Computed values

germanium monoselenide (space group I4/mmm) by rev-vdW-DF2 (remark: doubtful) → refractive index at 589 nm 4.585 [measured: GeSe (Pnma): refractive index = 4.25 (at 589 nm)]